DFT results

We ran HISS on a normal As–As bond in the vicinity of the In₀.₅Ga₀.₅As(001)/Al₂O₃ interface (In₀.₅Ga₀.₅As with As termination) (1.2 Å into the In0.5Ga0.5As from interface 1, the upper As-terminated (001) face of In0.5Ga0.5As against Al2O3, total charge 0, reaction: among the atoms of As-As + NH3, a step that breaks As-Al, O-Al and N-H and forms As-H) (remark: one path at one site in one model; the reactants have a lower arrangement; not checked against measurements) and found that its energy of the initial state relative to the neutral site alone and NH3 in the gas is -0.22 eV.